Computed values

In₃CuPd₁₂ (space group #123), cadmium-for-palladium substitution (site 1 of 5), 1 in 24 | vdW-DF3-opt1 | DOS near EF (about ±0.4 eV): 0.734 states/eV per atom
ZnPd₆Cr (space group #47) | PBEsol | DOS near EF (about ±0.4 eV): 0.990 states/eV per atom | largest local magnetic moment (spin contribution): 2.740 μ_B
rock-salt CeSb, lead-for-antimony substitution, 1 in 16 | PBEsol | DOS near EF (about ±0.4 eV): 4.501 states/eV per atom | DOS spin polarization near EF: 64.37 % | largest local magnetic moment (spin contribution): 0.710 μ_B
Bi₃In₃S₈ (space group #166) | r²SCAN | DOS near EF (about ±0.4 eV): 0.229 states/eV per atom
Hf4TaC3N2 (space group Cm), neutral N-on-C antisite (next to 5 Hf and 1 Ta), 30-atom cell | r²SCAN | DOS near EF (about ±0.4 eV): 0.247 states/eV per atom
ordered SnS₁.₅Te₀.₅ (space group #1), neutral tellurium-site vacancy (site 2 of 2), 24-atom cell | HSEsol | DOS near EF (about ±0.4 eV): 0.098 states/eV per atom
inverse Heusler GaCoMn₂, silver-for-manganese substitution (next to 4 Co and 4 Mn), 1 in 16 | PBEsol (remark: doubtful) | DOS near EF (about ±0.4 eV): 0.641 states/eV per atom | DOS spin polarization near EF: 34.56 % | net spin magnetisation per cell: 10.61 μ_B | largest local magnetic moment (spin contribution): 2.688 μ_B
A15 W, indium substitutional (12-fold site), 1 in 32 | HSE06 | DOS near EF (about ±0.4 eV): 0.380 states/eV per atom
SiC (space group #8), boron-for-carbon substitution (site 3 of 7), 7.14% B | r²SCAN-L | DOS near EF (about ±0.4 eV): 0.037 states/eV per atom
InTi₂N (space group #166), gallium-for-indium substitution, 1 in 7 | r²SCAN | DOS near EF (about ±0.4 eV): 0.531 states/eV per atom
Ni₆ZrGe₆ (space group #162) | PBEsol | DOS near EF (about ±0.4 eV): 0.626 states/eV per atom
Mn₄ScP₂ (space group #136) | r²SCAN | DOS near EF (about ±0.4 eV): 0.810 states/eV per atom
Ag₃AuBa₈ (space group #166), neutral barium-site vacancy (next to 3 Ag), 24-atom cell | HSE06 | DOS near EF (about ±0.4 eV): 0.932 states/eV per atom
gamma′-AlNi₃ (space group #221), arsenic-for-aluminum substitution, 1 in 8 | PBEsol | DOS near EF (about ±0.4 eV): 0.957 states/eV per atom | DOS spin polarization near EF: -16.75 % | net spin magnetisation per cell: 3.872 μ_B | largest local magnetic moment (spin contribution): 0.182 μ_B
GaY₈P₃Se₄ (space group #166), neutral phosphorus-site vacancy, 32-atom cell | HSE06 | DOS near EF (about ±0.4 eV): 0.287 states/eV per atom
CuScGe (space group #189), indium-for-germanium substitution (next to 6 Cu and 3 Sc), 11.1% In | HSE06 | DOS near EF (about ±0.4 eV): 0.188 states/eV per atom
Al₆AgNiTi₄ (space group #44) | LDA | DOS near EF (about ±0.4 eV): 0.699 states/eV per atom
NiP₂ (space group #58), platinum-for-nickel substitution, 1 in 8 | r²SCAN | DOS near EF (about ±0.4 eV): 0.194 states/eV per atom
PtPd2Al (space group Fmmm), Pb substituting for Al, 1 in 8 | r²SCAN+rVV10 | DOS near EF (about ±0.4 eV): 0.533 states/eV per atom
YBiSe (space group P4/nmm) | sX-LDA (remark: doubtful: the k-mesh, or the interpolation on it, may be too coarse) | DOS near EF (about ±0.4 eV): 0.102 states/eV per atom
AgCo₃Nb₂ (space group #40), neutral niobium-on-silver antisite, 36-atom cell | r²SCAN | DOS near EF (about ±0.4 eV): 1.068 states/eV per atom | DOS spin polarization near EF: -11.28 % | net spin magnetisation per cell: 21.01 μ_B | largest local magnetic moment (spin contribution): 1.493 μ_B
Cu₄La₂CaSi₄ (space group #71), neutral copper-on-silicon antisite (3-fold site), 33-atom cell | HSE06 | DOS near EF (about ±0.4 eV): 0.342 states/eV per atom
InMg₅ (space group #12), aluminum-for-magnesium substitution (site 3 of 3), 1 in 45 | PBEsol | DOS near EF (about ±0.4 eV): 0.399 states/eV per atom
Cu₄RhTa (space group #216), palladium-for-copper substitution, 3.12% Pd | HSE06 | DOS near EF (about ±0.4 eV): 0.239 states/eV per atom